DFT results

Task: estimate the DFT-r2SCAN result for Pt<sub>8</sub>Cu<sub>2</sub>Au (No. 12).
Answer: Im ε<sub>inter</sub> at ħω = 0.5 eV 179, Im ε<sub>inter</sub> at ħω = 0.75 eV 114, Im ε<sub>inter</sub> at ħω = 1 eV 82, Im ε<sub>inter</sub> at ħω = 1.25 eV 58, Im ε<sub>inter</sub> at ħω = 1.5 eV 41 and Im ε<sub>inter</sub> at ħω = 2 eV 24

Q: What does DFT-r2SCAN give for La<sub>2</sub>MgCu<sub>4</sub>Si<sub>3</sub> (No. 115)?
A: The Im ε<sub>inter</sub> at ħω = 0.5 eV is 44, the Im ε<sub>inter</sub> at ħω = 0.75 eV is 38, the Im ε<sub>inter</sub> at ħω = 1 eV is 27, the Im ε<sub>inter</sub> at ħω = 1.25 eV is 19, the Im ε<sub>inter</sub> at ħω = 1.5 eV is 17 and the Im ε<sub>inter</sub> at ħω = 2 eV is 14.

Task: estimate the DFT-r2SCAN result for Y<sub>4</sub>PtGe<sub>8</sub> (No. 25).
Answer: Im ε<sub>inter</sub> at ħω = 0.5 eV 55, Im ε<sub>inter</sub> at ħω = 0.75 eV 41, Im ε<sub>inter</sub> at ħω = 1 eV 27, Im ε<sub>inter</sub> at ħω = 1.25 eV 22, Im ε<sub>inter</sub> at ħω = 1.5 eV 20 and Im ε<sub>inter</sub> at ħω = 2 eV 19

Task: estimate the DFT-r2SCAN result for LaTiAs<sub>2</sub> (No. 166).
Answer: Im ε<sub>inter</sub> at ħω = 3 eV 12 and Im ε<sub>inter</sub> at ħω = 5 eV 9.9

Task: estimate the DFT-r2SCAN result for CaRu<sub>2</sub>Ga<sub>2</sub>C (No. 123).
Answer: Im ε<sub>inter</sub> at ħω = 0.5 eV 11, Im ε<sub>inter</sub> at ħω = 0.75 eV 32, Im ε<sub>inter</sub> at ħω = 1 eV 39, Im ε<sub>inter</sub> at ħω = 1.25 eV 28, Im ε<sub>inter</sub> at ħω = 1.5 eV 21 and Im ε<sub>inter</sub> at ħω = 2 eV 18

Q: What does DFT-r2SCAN give for Sr<sub>2</sub>PdAgAl<sub>4</sub> (No. 38)?
A: The Im ε<sub>inter</sub> at ħω = 3 eV is 11 and the Im ε<sub>inter</sub> at ħω = 5 eV is 4.1.

Q: What does DFT-r2SCAN give for Ta4Nb3Mo4 (C2/m)?
A: The Im ε<sub>inter</sub> at ħω = 0.5 eV is 86, the Im ε<sub>inter</sub> at ħω = 0.75 eV is 53, the Im ε<sub>inter</sub> at ħω = 1 eV is 37, the Im ε<sub>inter</sub> at ħω = 1.25 eV is 27, the Im ε<sub>inter</sub> at ħω = 1.5 eV is 27 and the Im ε<sub>inter</sub> at ħω = 2 eV is 24.

Task: estimate the DFT-r2SCAN result for Ni<sub>3</sub>PtSi<sub>4</sub> (No. 25).
Answer: Im ε<sub>inter</sub> at ħω = 3 eV 15 and Im ε<sub>inter</sub> at ħω = 5 eV 13

Task: estimate the DFT-r2SCAN result for MgPd<sub>3</sub> (No. 139).
Answer: Im ε<sub>inter</sub> at ħω = 3 eV 11 and Im ε<sub>inter</sub> at ħω = 5 eV 5.3

Task: estimate the DFT-r2SCAN result for YCuPH (No. 129).
Answer: Im ε<sub>inter</sub> at ħω = 0.5 eV 6.9, Im ε<sub>inter</sub> at ħω = 0.75 eV 3.8, Im ε<sub>inter</sub> at ħω = 1 eV 2.9, Im ε<sub>inter</sub> at ħω = 1.25 eV 14, Im ε<sub>inter</sub> at ħω = 1.5 eV 17 and Im ε<sub>inter</sub> at ħω = 2 eV 16

Task: estimate the DFT-r2SCAN result for CaPtGe<sub>3</sub> (No. 107).
Answer: Im ε<sub>inter</sub> at ħω = 0.5 eV 50, Im ε<sub>inter</sub> at ħω = 0.75 eV 41, Im ε<sub>inter</sub> at ħω = 1 eV 36, Im ε<sub>inter</sub> at ħω = 1.25 eV 31, Im ε<sub>inter</sub> at ħω = 1.5 eV 20 and Im ε<sub>inter</sub> at ħω = 2 eV 15

Q: What does DFT-r2SCAN give for SrCaPtZn (No. 38)?
A: The Im ε<sub>inter</sub> at ħω = 0.5 eV is 51, the Im ε<sub>inter</sub> at ħω = 0.75 eV is 36, the Im ε<sub>inter</sub> at ħω = 1 eV is 24, the Im ε<sub>inter</sub> at ħω = 1.25 eV is 20, the Im ε<sub>inter</sub> at ħω = 1.5 eV is 14 and the Im ε<sub>inter</sub> at ħω = 2 eV is 13.

Q: What does DFT-r2SCAN give for CuAu<sub>2</sub>Zn<sub>8</sub> (No. 12)?
A: The Im ε<sub>inter</sub> at ħω = 0.5 eV is 93, the Im ε<sub>inter</sub> at ħω = 0.75 eV is 59, the Im ε<sub>inter</sub> at ħω = 1 eV is 41, the Im ε<sub>inter</sub> at ħω = 1.25 eV is 28, the Im ε<sub>inter</sub> at ħω = 1.5 eV is 19 and the Im ε<sub>inter</sub> at ħω = 2 eV is 12.

Task: estimate the DFT-r2SCAN result for ZrIrCu (No. 63).
Answer: Im ε<sub>inter</sub> at ħω = 3 eV 16 and Im ε<sub>inter</sub> at ħω = 5 eV 10

Q: What does DFT-r2SCAN give for Sc5ZrNi6 (Cmmm)?
A: The Im ε<sub>inter</sub> at ħω = 3 eV is 12 and the Im ε<sub>inter</sub> at ħω = 5 eV is 11.

Q: What does DFT-r2SCAN give for In (Im-3m)?
A: The Im ε<sub>inter</sub> at ħω = 0.5 eV is 13, the Im ε<sub>inter</sub> at ħω = 0.75 eV is 23, the Im ε<sub>inter</sub> at ħω = 1 eV is 53, the Im ε<sub>inter</sub> at ħω = 1.25 eV is 64, the Im ε<sub>inter</sub> at ħω = 1.5 eV is 33 and the Im ε<sub>inter</sub> at ħω = 2 eV is 9.9.

Task: estimate the DFT-r2SCAN result for NbMn<sub>4</sub>Ru (No. 216).
Answer: Im ε<sub>inter</sub> at ħω = 3 eV 24 and Im ε<sub>inter</sub> at ħω = 5 eV 11

Q: What does r2SCAN+rVV10 give for Ge<sub>3</sub>Te<sub>4</sub> (No. 166)?
A: The Im ε<sub>inter</sub> at ħω = 0.5 eV is 22, the Im ε<sub>inter</sub> at ħω = 0.75 eV is 18, the Im ε<sub>inter</sub> at ħω = 1 eV is 12, the Im ε<sub>inter</sub> at ħω = 1.25 eV is 19, the Im ε<sub>inter</sub> at ħω = 1.5 eV is 18 and the Im ε<sub>inter</sub> at ħω = 2 eV is 25.

Q: What does DFT-r2SCAN give for Sc<sub>2</sub>NiB<sub>6</sub> (No. 55)?
A: The Im ε<sub>inter</sub> at ħω = 3 eV is 12 and the Im ε<sub>inter</sub> at ħω = 5 eV is 7.7.

Task: estimate the DFT-r2SCAN result for Zr<sub>5</sub>AgBi<sub>3</sub> (No. 193).
Answer: Im ε<sub>inter</sub> at ħω = 0.5 eV 67, Im ε<sub>inter</sub> at ħω = 0.75 eV 42, Im ε<sub>inter</sub> at ħω = 1 eV 35, Im ε<sub>inter</sub> at ħω = 1.25 eV 26, Im ε<sub>inter</sub> at ħω = 1.5 eV 23 and Im ε<sub>inter</sub> at ħω = 2 eV 19

Task: estimate the DFT-r2SCAN result for MgPt2P (Pnma).
Answer: Im ε<sub>inter</sub> at ħω = 3 eV 14 and Im ε<sub>inter</sub> at ħω = 5 eV 8.3

Q: What does DFT-r2SCAN give for Mg<sub>4</sub>Rh<sub>3</sub>Ag (No. 139)?
A: The Im ε<sub>inter</sub> at ħω = 0.5 eV is 37, the Im ε<sub>inter</sub> at ħω = 0.75 eV is 32, the Im ε<sub>inter</sub> at ħω = 1 eV is 31, the Im ε<sub>inter</sub> at ħω = 1.25 eV is 28, the Im ε<sub>inter</sub> at ħω = 1.5 eV is 23 and the Im ε<sub>inter</sub> at ħω = 2 eV is 15.

Task: estimate the DFT-r2SCAN result for Mg<sub>5</sub>Ag<sub>6</sub>Al (No. 71).
Answer: Im ε<sub>inter</sub> at ħω = 3 eV 6.4 and Im ε<sub>inter</sub> at ħω = 5 eV 2.2

Q: What does r2SCAN+rVV10 give for AgSb<sub>4</sub>Te<sub>7</sub> (No. 164)?
A: The Im ε<sub>inter</sub> at ħω = 3 eV is 21 and the Im ε<sub>inter</sub> at ħω = 5 eV is 2.9.

Q: What does DFT-r2SCAN give for Ag<sub>2</sub>Zn<sub>2</sub>Sn (No. 127)?
A: The Im ε<sub>inter</sub> at ħω = 3 eV is 7.0 and the Im ε<sub>inter</sub> at ħω = 5 eV is 2.5.

Q: What does r2SCAN+rVV10 give for In<sub>2</sub>TaNb<sub>2</sub>S<sub>6</sub> (No. 155)?
A: The Im ε<sub>inter</sub> at ħω = 3 eV is 13 and the Im ε<sub>inter</sub> at ħω = 5 eV is 13.

Task: estimate the DFT-r2SCAN result for Mg2PtCu (Pmmm).
Answer: Im ε<sub>inter</sub> at ħω = 3 eV 7.1 and Im ε<sub>inter</sub> at ħω = 5 eV 4.0

Q: What does DFT-r2SCAN give for MnS<sub>2</sub> (No. 58)?
A: The Im ε<sub>inter</sub> at ħω = 0.5 eV is 35, the Im ε<sub>inter</sub> at ħω = 0.75 eV is 44, the Im ε<sub>inter</sub> at ħω = 1 eV is 24, the Im ε<sub>inter</sub> at ħω = 1.25 eV is 15, the Im ε<sub>inter</sub> at ħω = 1.5 eV is 12 and the Im ε<sub>inter</sub> at ħω = 2 eV is 14.

Task: estimate the DFT-r2SCAN result for HfTi<sub>4</sub>N<sub>4</sub> (No. 87).
Answer: Im ε<sub>inter</sub> at ħω = 3 eV 7.7 and Im ε<sub>inter</sub> at ħω = 5 eV 5.8

Task: estimate the DFT-r2SCAN result for koutekite (Cu<sub>5</sub>As<sub>2</sub>).
Answer: Im ε<sub>inter</sub> at ħω = 0.5 eV 31, Im ε<sub>inter</sub> at ħω = 0.75 eV 23, Im ε<sub>inter</sub> at ħω = 1 eV 20, Im ε<sub>inter</sub> at ħω = 1.25 eV 19, Im ε<sub>inter</sub> at ħω = 1.5 eV 16 and Im ε<sub>inter</sub> at ħω = 2 eV 16

Task: estimate the DFT-r2SCAN result for Zr<sub>3</sub>Rh (No. 63).
Answer: Im ε<sub>inter</sub> at ħω = 0.5 eV 99, Im ε<sub>inter</sub> at ħω = 0.75 eV 64, Im ε<sub>inter</sub> at ħω = 1 eV 50, Im ε<sub>inter</sub> at ħω = 1.25 eV 38, Im ε<sub>inter</sub> at ħω = 1.5 eV 35 and Im ε<sub>inter</sub> at ħω = 2 eV 26

Q: What does DFT-r2SCAN give for Ag2Zn3 (Immm)?
A: The Im ε<sub>inter</sub> at ħω = 3 eV is 6.8 and the Im ε<sub>inter</sub> at ħω = 5 eV is 2.8.